Computed values

formula; system; method; remark; In 3d XPS binding energy shift vs. the mean over In atoms in the defect-free film [eV]
amorphous InGaO_x (In/Ga = 2/1); "In atom (with a share of the trapped electrons; neighbours O at 2.09, 2.13, 2.24 and 2.31 Å; nearest metal Ga at 2.95 Å; 2.21 Å from the defect) at an O vacancy holding one H (charge -1; as H on metal; the missing O was bonded to 4 In; nearest metals In at 2.1 Å, In at 2.2 Å, In at 2.3 Å, In at 2.4 Å and Ga at 2.7 Å)"; r2SCAN ΔSCF; "not checked against measurements; a learned potential made the glass; it may ionize in a larger cell; metals trap two of the electrons, and in HSE06 such forms are almost never as stable as charge +1; without the cell's charged background, about 0.2 eV higher per unit of positive charge"; -0.73
amorphous InZnO_x (In/Zn = 5/1); "In atom (neighbours O at 2.15, 2.16, 2.18, 2.23 and 2.45 Å; H at 1.82 Å; nearest metal Zn at 3.06 Å; 1.82 Å from the defect) at an O vacancy holding one H (charge -1; as H on metal; the missing O was bonded to 3 In; nearest metals In at 1.7 Å, In at 1.9 Å, In at 2.3 Å, Zn at 3.0 Å and In at 3.8 Å)"; r2SCAN ΔSCF; "not checked against measurements; a learned potential made the glass; it may ionize in a larger cell; metals trap two of the electrons, and in HSE06 such forms are almost never as stable as charge +1; without the cell's charged background, about 0.2 eV higher per unit of positive charge"; -0.31